DFT (LDA) predicts that SiP2O6F2 (P-3) (+1.5% biaxial strain in the (0001) plane) has an electron band mass of 0.90 mₑ.
DFT-r2SCAN gives alpha-ThSi2-type lanthanum disilicide a mean atomic volume of 21.8 A^3/atom.
MACE-MPA-0 (machine-learned potential) predicts that orthorhombic Mo2Nb3W3 (Cmm2) has a formation energy of -0.04 eV/atom.
r²SCAN50 predicts that SrTl2MoWO8 (R3m) has a computed band gap of 7.41 eV.
SevenNet-0 (machine-learned potential) predicts that trigonal B2F2O3Sn (P31m) has a single-crystal elastic constant C44 of 15.19 GPa, a νH of 0.235, a polycrystalline P-wave velocity of 4.647 km/s, a polycrystalline transverse sound velocity of 2.735 km/s and a Debye characteristic temperature from elastic data of 403.2 K.
DFT (LDA) predicts that tetragonal Al4Co5 (I4/mmm) has an electronic DOS in a window of about ±0.2 eV centered on the Fermi energy of 1.149 states/eV per atom, a spin polarisation near the Fermi level of -35.96 % and a maximum spin magnetic moment on a single atom of 0.481 μB.
DFT-HSE06 gives orthorhombic CCrHfN (Fdd2) a computed band gap of 0.00 eV.
DFT-HSE06 gives rhombohedral AuCu3Sn6 (R-3m) a mean atomic volume of 21.7 A^3/atom.
vdW-DF3-opt2 gives α′-Ag3In (Pm-3m) an electronic DOS in a window of about ±0.2 eV centered on the Fermi energy of 0.306 states/eV per atom and a mean carrier speed at the Fermi energy of 12.02 10⁵ m/s.
PET-MAD-S 1.6 (machine-learned potential) gives orthorhombic AsCs4I (Imma) a polycrystalline shear modulus in the Voigt-Reuss-Hill approximation of 2.61 GPa, a VRH Young's modulus of 7.09 GPa, a frequency of the highest optical mode at Γ in the computed cell of 108.8 cm-1, a ΔE vs. R-3m order of -2.536 meV/atom, a νH of 0.360 and a polycrystalline P-wave velocity of 1.855 km/s.
DFT-PBEsol gives trigonal NiPdPtTe6 (P312) a lattice parameter a of 6.885 angstrom, a cell length c of 5.125 angstrom, a mass density of 8.884 g cm⁻³ and an avg. NN distance rNN of 2.609 angstrom.
PET-OMAD-S (machine-learned potential) predicts that tetragonal Ca2Ir4Sn3Zn (P-4m2) has a lowest optical phonon frequency at Γ (imaginary shown as negative) of 34.65 cm-1.
DFT-r2SCAN gives tetragonal Ta2W3 (I4/mmm) a mean atomic volume of 16.6 A^3/atom.
DFT-PBEsol predicts that cubic HfPd4Zn (F-43m) has a mass density of 11.61 g cm⁻³, an avg. NN distance rNN of 2.712 angstrom, a lattice parameter a of 7.262 angstrom and an average nearest-neighbor distance at the 6-coordinate Pd site of 2.568 angstrom.
DFT-PBEsol predicts that In4P2BiSb (Pmm2) has a polycrystalline shear modulus in the Voigt-Reuss-Hill approximation of 21.09 GPa, a VRH Young's modulus of 55.44 GPa, a νH of 0.314, a polycrystalline P-wave velocity of 3.662 km/s, a polycrystalline transverse sound velocity of 1.905 km/s and a Debye characteristic temperature from elastic data of 203.3 K.
SevenNet-l3i5 (machine-learned potential) gives FeIrSe3 (Cmc21) a K0 of 127 GPa.
DFT-PBEsol gives trigonal Ag2Cu3Rh (P3m1) a formation energy of 0.14 eV/atom.
rVV10 gives hexagonal xenon (P63/mmc) a mean atomic volume of 54.3 A^3/atom.
DFT-PBEsol gives RbNaZnS2 (C2/c) a computed band gap of 2.32 eV.
DFT-PBEsol predicts that Hg3SnZnTe5 (R3m) (on the lattice of Pb3SnZnTe5) (remark: doubtful: a control may not isolate what it is meant to, or may not be quite as described) has an electronic DOS in a window of about ±0.2 eV centered on the Fermi energy of 0.308 states/eV per atom.
DFT-HSE06 predicts that rhombohedral PtS6Se2Zr3 (R-3m) has a computed lowest direct band-gap energy E_dir of 1.164 eV and a harmonic mean of the directional hole effective masses of 0.515 mₑ.
evGW0@r²SCAN gives Rb2CdGeSe4 (I-4) (on the lattice of K2CdGeSe4) a computed lowest direct band-gap energy E_dir of 3.352 eV and an optical transition energy (median) of 7.142 eV.
PBEsol+DMFT gives trigonal Ag2BiIn5Ni2 (P3m1) a largest screened d-shell local moment in the paramagnetic phase of 0.078 μB, a maximum equal-time d-shell moment of 0.961 μB and a m*/m_band of 1.139.
DFT-PBEsol predicts that Al2Te3 (R-3c) has a mean atomic volume of 26.5 A^3/atom.
r²SCAN+SOC gives orthorhombic Ag2BaPbZn (Imm2) an electronic DOS in a window of about ±0.2 eV centered on the Fermi energy of 0.354 states/eV per atom.
DFT-PBEsol gives tetragonal MgNi8 (I4/mmm) (FM) a lattice parameter a of 7.471 angstrom, a cell length c of 3.518 angstrom, a mass density of 8.352 g cm⁻³ and an avg. NN distance rNN of 2.420 angstrom.
DFT-r2SCAN gives rhombohedral MgPb3SnTe5 (R-3m) (R3m atomic arrangement with 14% mixed pairs) a mass density of 7.125 g cm⁻³, an avg. NN distance rNN of 3.172 angstrom, a lattice parameter a of 4.516 angstrom and a cell length c of 111.0 angstrom.
MACE-MPA-0 (machine-learned potential) predicts that monoclinic CdClS2Sb (C2/m) has a formation energy of -0.63 eV/atom.
TPSS gives cubic Cl6Cs2InLi (Fm-3m) an electron band mass of 0.51 mₑ.
PET-OMAD-S (machine-learned potential) predicts that Nb4W5 (P-3m1) (remark: without LO-TO splitting) has a highest optical phonon frequency at Γ of 228 cm-1.
DFT-PBEsol gives orthorhombic As3In5N2 (Imm2) a mean atomic volume of 22.2 A^3/atom.
DFT-PBEsol gives orthorhombic Mo5Ti3 (Cmmm) a formation energy of -0.09 eV/atom.